Simulation summary

HSE06-D3(BJ)//r2SCAN+rVV10 run on α-quartz SiO2 (10-10) slab, vicinal silanol coverage 7.6 nm⁻², etch step (*O)SiF3 + HF(g) → *OH + SiF4(g) (HF breaking the last Si-O back bond, with a neighbouring group of the surface as the proton's relay; once the site has reacted with 2 HF), 1.31 nm² cell (remark: not checked against measurements) finished: adsorption energy before reaction (negative if bound) = -0.56 eV, reaction energy (from the separated reactants to the separated products, at the best site found) = -0.24 eV
DD-PBE0 on HSE06 geometries run on beta-gallium oxide, point defect Re_Ga, charge +2, spin 1, on the Ga site with 6 O at a mean 2.00 Å, about C1 symmetry, nucleus: Ga with 6 O at 1.90 to 2.12 Å, 3.13 Å from the atom with the most spin finished: quadrupole coupling eQVzz/h of ⁶⁹Ga = 17.6 MHz, net spin on the atom (in its Voronoi cell) = 0.012 electrons
r2SCAN-D4/SMD//B3LYP-D4 with 12 explicit outer waters run on dissociation of [Au(C2H7NO)(H2O)3]³⁺ in water into [Au(C2H6NO)(H2O)2]²⁺, H2O and H⁺, ligand, in any protonation state: ethanolamine (remark: the same calculation in ωB97M-V/SMD missed its lab check; the method's mean absolute error on like measurements is 2.6 log units) finished: pKa at 25 °C = -6.3
DD-PBE0 run on H_i in a-In-Hf-O (In:Hf = 5:1), 155-atom sample no. 2 (remark: a learned potential made the glass; not checked against measurements) finished: transition level below conduction band (+1/-1, between each charge's most stable site, counting only the hydride at -1) = -0.67 eV, transition level below conduction band (+1/-1, between each charge's most stable site) = -0.47 eV
r2SCAN+rVV10 run on vitreous GeS2, one Cl2 molecule, at one cell's lowest site, centred 3.15 Å from the nearest atom of the undisturbed glass, closest contact Cl to S 3.07 Å (remark: not checked against measurements; a learned potential made the glass; for the intact gas, which may also react with the glass) finished: solution energy (from the free gas, negative if bound) = -0.57 eV, zero-point correction to the solution energy = 0.02 eV
PBEsol ΔSCF on r2SCAN+rVV10 geometries run on germanium (100) surface in the 2×1 reconstruction with one hydrogen atom bonded to each dimer atom, surface Ge atom (bonded to H and 2 Ge, and to F of the adsorbate; 0.1 Å above the adsorbate-free surface's top heavy atom; one of 2 alike) beside reacted XeF2 (split into Xe (with no bond to the surface) and 2 × F (on Ge)), coverage 0.78 per nm² (remark: its lab check passed, but had no case like this; a 3p hole stands in for the 3d one; other products may be lower) finished: core-level Ge 3d5/2 binding energy (from the vacuum level of the adsorbate-free surface, calibrated to one measured line) = 34.48 eV, core-level Ge 3d5/2 binding-energy shift (relative to the substrate's own line) = 0.78 eV
HSE06 band edges on the r2SCAN+rVV10 line-up run on tetragonal-phase (P4mm) KNbO3(001) with NbO2-terminated SrNbO3(001) top and bottom contacts shorted together, 17 cation planes thick, ending in KO, cubic perovskite SrNbO3 strained to fit the film, started as one domain, polarity named as it started (remark: this method missed its lab check; the film split into two opposed domains, so its polarization and field are only means; sensitive to the k-mesh; carriers spilled into the film in r2SCAN+rVV10, so barriers and fields reflect a pinned band edge, not the interface; rough, as the potential in the film isn't linear) finished: electron barrier (interface that the polarization points away from) = -0.23 eV, electron barrier (interface that the polarization points toward) = -0.22 eV, hole barrier (interface that the polarization points away from) = 3.11 eV, hole barrier (interface that the polarization points toward) = 3.10 eV
rev-vdW-DF2 run on a single Na adatom on bare θ-TaN(0001), ending in Ta (remark: the same calculation in r2SCAN+rVV10 missed its lab check on metal adatoms) finished: adsorption energy from the free atom (negative if bound) = -2.286 eV
r2SCAN on HSE06 geometries run on wurtzite ZnO (space group P63mc), Ir on Zn's site, charge +2, spin 1/2, about Cs symmetry, nucleus: O with 1 Ir at 1.94 Å and 3 Zn at 2.01 to 2.10 Å, 1.94 Å from the atom with the most spin, mean of 2 alike (remark: sensitive to the k-mesh; in a test radical the isotropic part was over 25% off the all-electron value) finished: isotropic ¹⁷O hyperfine coupling a = -38.7 MHz, axial ¹⁷O hyperfine coupling b (A∥ = a + 2b) = -20.0 MHz
DD-PBE0 on HSE06 geometries run on polar orthorhombic hafnium oxide (space group No. 29), (Mg_Hf + Ta_Hf) complex, charge 0, spin 1/2, about C1 symmetry, nucleus: Ta with 7 O at 1.86 to 2.22 Å, part of the defect, 3.49 Å from the atom with the most spin (remark: transition-metal guests' couplings missed their lab check; this charge is never the stable one; the electron may be partly the host's own; the isotropic part lacks core polarization) finished: axial ¹⁸¹Ta hyperfine coupling b (A∥ = a + 2b) = 0.11 MHz
r2SCAN-D4/SMD//B3LYP-D4 run on the aqueous oxidation of the Si-Ge bond of Si(OH)3-GeH3 (a cluster model of SiGe) by peracetic acid with HF, 3 further explicit waters, etchant at 1 mol/L, its parts already together, multistep oxidation (remark: this method missed its lab check) finished: Gibbs energy of the reactant complex relative to the separated reactants (25 °C) = 11.8 kJ/mol, Gibbs energy of the first transition state relative to the separated reactants (Si-O forms and H transfer, 25 °C) = 60.4 kJ/mol, Gibbs energy of the intermediate relative to the separated reactants (adduct, 25 °C) = 47.6 kJ/mol, Gibbs energy of the second transition state relative to the separated reactants (Ge-O forms, Si-Ge breaks and O-O breaks, 25 °C) = 44.6 kJ/mol, Gibbs energy of the product complex relative to the separated reactants (25 °C) = -466.8 kJ/mol
rev-vdW-DF2 run on CNH(a) → CN(a) + H(a) on the Pt(111) facet finished: N-H distance in the transition state (breaking bond) = 1.48 Å, magnitude of the transition state's imaginary frequency (rigid slab) = 1127 cm-1, net Bader charge on the adsorbate in the transition state = -0.27 e, zero-point correction to the forward barrier = -0.15 eV